Simulation summary

The etch step (*O)3Si(OH) + HF(g) + H2O(g) → (*O)2SiF(OH) + *OH + H2O(g) (HF breaking the Si-O back bond, with H2O as the proton's relay) on SiO2 (amorphous, free surface OH: 1.4 nm⁻²) (Si site with initial Si-O bond lengths of 1.62, 1.64, 1.64 and 1.66 Å, cleavage of the 1.66 Å bond, 1.45 nm² surface cell) was studied in r2SCAN+rVV10 (remark: one patch of a glass that a learned potential made; one site of one small amorphous model; the saddle covers only part of the step; the surface is metastable, as it has a lower form), where its ΔE_ZPE, adsorbed reactant to TS equals -0.01 eV and its ΔZPE (separated reactants → TS) equals 0.20 eV.